Computed values

compound & space group & case & functional & result \\
\hline
Co2NiAl3 & P3m1 & neutral Al vacancy (next to 6 Al, 3 Co and 3 Ni), 54-atom cell & r2SCAN meta-GGA & electronic density of states near the Fermi level (within about 0.4 eV) 0.588 states/eV per atom; spin polarization ratio near the Fermi energy -42.63 %; M$_{tot}$ per cell 28.69 Bohr magnetons; highest spin moment of any atom 1.952 Bohr magnetons \\
WRuGe$_2$ & Fm$\bar{3}$m, no. 225 & - & r2SCAN+SOC & electronic density of states near the Fermi level (within about 0.4 eV) 1.051 states/eV per atom \\
KZnInCl$_6$ & C2, no. 5 & - & WC & theoretical energy gap 3.71 eV \\
In$_2$Ga$_2$Al$_3$As$_7$ & Cm, no. 8 & neutral antisite Ga on the Al sublattice (GaAl) (site 3 of 3), 56-atom host supercell, chemical potentials taken from the elemental phases & r2SCAN+D3(BJ) & defect formation enthalpy ΔH$_f$ 0.35 eV \\